First-principles data

ZrClBr3 → ZrBr3 + Cl (gas phase) was studied in CCSD(T)//ωB97X-D3(BJ) (remark: not checked against measurements), where its 0 K bond dissociation energy equals 4.87 eV.

Within PBE0-D3(BJ)//ωB97X-D3(BJ), the gas-phase ion-pair formation e⁻ + ZrCl4(PMe3) → ZrCl4⁻ + PMe3⁺ + e⁻ (remark: not checked against measurements) is found to have a thermochemical reaction threshold ΔE(0 K) of 7.10 eV.

Within r²SCAN+rVV10, wurtzite GaN alloyed with Sc at 16.7% of cation sites, where Sc-containing and Sc-free basal cation planes alternate (no applied stress or strain, Ga40Sc8N48 cell, mono-domain) (remark: not checked against measurements) is found to have an e33 of 1.08 C/m2, an e31 of -0.45 C/m2, an e15 of -0.31 C/m2 and an e31,f of -0.83 C/m2.

Within ωB97M-V//ωB97X-D3(BJ), the gas-phase dissociative ionization e⁻ + Al(iBu)2 → Al(iBu)⁺ + iBu + 2 e⁻ (remark: not checked against measurements) is found to have a thermochemical reaction threshold ΔE(0 K) of 8.83 eV.

Within transition-state theory on optB88-vdW//r²SCAN+rVV10, the reaction HfCp(NMe2)3 → Hf(C5H5)(NMe2)2* + NMe2* (HfCp(NMe2)3 = (cyclopentadienyl)tris(dimethylamido)hafnium) at a full inhibitor layer of methanethiol (bound by MeSH → CH3S* + ½ H2; 8.1 per nm²), less one molecule per cell, on bare (110) face of tungsten (1.48 nm² supercell, gas pressure 10 Pa) (remark: not checked against measurements; from a constrained structure, not a true saddle; the final products' energy is unknown; the reference layer relaxed to a lower form; with estimated vibrations) is found to have a log10 of net reaction events per site per second at 150 °C, disregarding competing reactions of -56.5, a log10 of net reaction events per site per second at 250 °C, disregarding competing reactions of -47.1 and a log10 of net reaction events per site per second at 350 °C, disregarding competing reactions of -40.6.

Ru_6 on clean MgO(100) (most stable cluster geometry obtained, surface reaction not included) was studied in rev-vdW-DF2 (remark: the same calculation in r2SCAN+rVV10 missed its lab check), where its island binding energy per atom with respect to well-separated adatoms (> 0 if bound) equals 3.10 eV, its detachment energy of one atom to an isolated adatom equals 4.84 eV, its formation energy per atom with respect to bulk metal equals 2.62 eV, its cohesive energy per atom of the adsorbed cluster, including its bonding to the surface, vs. free atoms (positive = bound) equals 4.54 eV, its energy required to break up into separate 4- and 2-atom clusters on the surface equals 6.00 eV and its energy required to break up into separate 3- and 3-atom clusters on the surface equals 6.59 eV.

The reaction P-O + NH3 → P-NH2 + H-O of one molecule with one P-O bond in BPSG with an atomic ratio B:P:Si = 3:2:14 (modeled as Si28B6P4O75) (one typical scissile bond of 1.57 Å, first coordination shell of the attacked P: 4 O, of the leaving O: 1 P and 1 Si subtending 138°) was studied in PBE0-D3(BJ) on r²SCAN+rVV10 geometries (remark: the same calculation in r2SCAN+rVV10 missed its lab check on reaction energies; the glass is a bond-switching model), where its product-state energy with the free molecule plus empty glass as the zero of energy (negative = more stable) equals 0.36 eV.

A Zn atom (bonded to 4 O at 1.92 to 2.03 Å) in amorphous 1:1:2 indium-gallium-zinc oxide (non-defective cell, melt-quench realization 4) was studied in r²SCAN with semicore states (remark: such values missed their lab check; a learned potential made the glass), where its ⁶⁷Zn quadrupolar coupling constant C_Q equals 19.1 MHz.

the reaction TiCpCl3* + H* → TiCl3* + CpH* on N/Ti-terminated TiN(100) was studied in RPBE//rev-vdW-DF2 (remark: this method puts whole depositions too far uphill), where its surface reaction energy ΔE, each adsorbate in its own cell equals 0.54 eV.

a substrate-free film comprising 5 (111) cation planes of the cubic HfO2 crystal (P-43m) (at -3% biaxial strain, bare, held to its symmetry) was studied in r²SCAN on r²SCAN+rVV10 geometries (remark: not checked against measurements), where its E_rel of the parent bulk at equal strain (ref. unstrained bulk m-phase, P21/c) equals 229.3 meV per cation.

the gas-phase dissociative ionization e⁻ + Sn(OH)(dmamp) → Sn(dmamp)⁺ + OH + 2 e⁻ (dmamp: 1-dimethylamino-2-methyl-2-propoxo) was studied in PBE0-D3(BJ)//ωB97X-D3(BJ) (remark: not checked against measurements), where its thermochemical reaction threshold ΔE(0 K) equals 9.35 eV.

CrB-type VB (Cmcm, no. 63) (monocrystalline, zero surface specularity, mean over crystallographic orientations) was studied in r²SCAN + a Boltzmann size-effect model (remark: not checked against measurements; its bulk resistivity comes from a calculation that missed its lab check), where its film resistivity ρ at t = 5 nm, T = 295 K equals 23.3 micro-ohm cm, its film resistivity ρ at t = 10 nm, T = 295 K equals 17.1 micro-ohm cm, its film resistivity ρ at t = 20 nm, T = 295 K equals 13.6 micro-ohm cm and its film resistivity ρ at t = 50 nm, T = 295 K equals 11.5 micro-ohm cm.

CH3CH* → CH2CH* + H* on Al/Co-terminated CoAl(110) was studied in harmonic transition-state theory on optB88-vdW//rev-vdW-DF2 (remark: the same calculation in rev-vdW-DF2 missed its lab check on barriers), where its log10(kf/s⁻¹) at 200 °C equals 8.5, its log10(kf/s⁻¹) at 300 °C equals 9.1, its log10(kf/s⁻¹) at 400 °C equals 9.5 and its log10 of the backward rate constant in site⁻¹ s⁻¹ at 300 °C and unit coverages equals 5.4.

SiClCH3(ads) → SiCH3(ads) + Cl(ads) on Si-terminated Mo3Si(110) was studied in harmonic transition-state theory on optB88-vdW//rev-vdW-DF2 (remark: the same calculation in rev-vdW-DF2 missed its lab check on barriers), where its log10(kf/s⁻¹) at 200 °C equals 10.0, its log10(kf/s⁻¹) at 300 °C equals 10.6, its log10(kf/s⁻¹) at 400 °C equals 11.0 and its log10 of the backward rate constant in site⁻¹ s⁻¹ at 300 °C and unit coverages equals 10.3.

Within r²SCAN+rVV10 on r²SCAN geometries, an interstitial Cs impurity in hydrogenated silicon carbonitride dielectric (amorphous SiCN:H, [H] = 39 at.%) (EF at midgap) (remark: not checked against measurements; the glass is a bond-switching model) is found to have a charge state with the lowest formation energy of 1 e.

CH3NCH* → CH3NC* + H* on Al/Rh-terminated RhAl(110) was studied in optB88-vdW//rev-vdW-DF2 (remark: not checked against measurements), where its surface reaction energy ΔE, each adsorbate in its own cell equals 0.05 eV.

Within r²SCAN ΔSCF on r²SCAN+rVV10 geometries, a Cl atom (in CH3AlCl; bonded to Al) of reacted AlMe2Cl (split into CH3AlCl (on O) and CH3 (on O)) on InGaZnO4 (amorphous, bare surface) (adsorption density 0.86 nm⁻²) (remark: its lab check passed, but had no case like this; one small patch, and a learned potential made the glass; other products may be lower) is found to have a Cl 2p3/2 binding energy (referenced to the vacuum level of the adsorbate-free surface, calibrated to one measured line) of 204.66 eV.

Within r²SCAN + a Boltzmann size-effect model, PbTi2C (P63/mmc, no. 194) ((11-20) single crystal, transport along [1-100], fully diffuse surface scattering (p = 0)) (remark: not checked against measurements; its bulk resistivity comes from a calculation that missed its lab check) is found to have an electrical resistivity at T = 295 K for a square cross-section interconnect line with 5 nm width of 28.1 micro-ohm cm, an electrical resistivity at T = 295 K for a square cross-section interconnect line with 10 nm width of 21.4 micro-ohm cm and an electrical resistivity at T = 295 K for a square cross-section interconnect line with 20 nm width of 17.9 micro-ohm cm.

Within rev-vdW-DF2, a single carbon atom substituted into the molybdenum lattice 4.6 Å beneath the (100) face (carbon relaxes away from the ideal site) (remark: this method missed its lab check on pure metals) is found to have an energy cost of replacing one molybdenum atom by carbon, relative to gaseous CH4 less 2 H2 and to solid molybdenum of 3.62 eV.

the reaction CH3C(O)CHC(C)O* → CH3C(O)CHCC* + O* on Si-terminated CoSi2(111) was studied in harmonic transition-state theory on r²SCAN+rVV10//rev-vdW-DF2 (remark: the same calculation in rev-vdW-DF2 missed its lab check on barriers; the surface itself rearranges), where its log10(kf/s⁻¹) at 200 °C equals 4.2, its log10(kf/s⁻¹) at 300 °C equals 5.7, its log10(kf/s⁻¹) at 400 °C equals 6.8 and its log10 of the backward rate constant in site⁻¹ s⁻¹ at 300 °C and unit coverages equals 8.0.

BBr3(CO) → BBr3 + CO (gas phase) was studied in CCSD(T)//ωB97X-D3(BJ) (remark: not checked against measurements), where its 0 K bond dissociation energy equals -0.01 eV.

ZrCp(NMe2)3 adsorbed on bare Pt(111) (coverage 0.94 per nm², intact) was studied in r²SCAN+rVV10, where its surface distortion energy equals 1.07 eV, its adsorbate deformation energy equals 1.63 eV, its interaction energy of the strained adsorbate and surface in the distortion/interaction analysis equals -6.28 eV and its ΔEc,nl on adsorption (nonlocal dispersion term) equals -1.49 eV.

A gadolinium-for-tungsten substitution in 2H-WS2 (P63/mmc, no. 194) was studied in HSE06, where its nearest-neighbour Gd–S distance, charge state -1 equals 2.58 Å, its off-centre displacement of the Gd atom at charge -1 equals 0.02 Å, its nearest-neighbour Gd–S distance, charge state -3 equals 2.59 Å and its off-centre displacement of the Gd atom at charge -3 equals 0.01 Å.

Within r²SCAN+rVV10, the band of the symmetric Si-C stretch of CH3 bonded to Si (one mode per cell) at the reacting site after the step Ge-H* + SiMe3(NMe2) → Ge-SiMe3* + HNMe2 on Ge(100)-(2×1), with one H on each dimer atom (1.3 nm² cell) (remark: the product may have lower forms) is found to have an average bond length for the stretching mode of 1.871 Å and a Cartesian IFC between the bonded atoms in the bond direction of 14.3 eV/Å².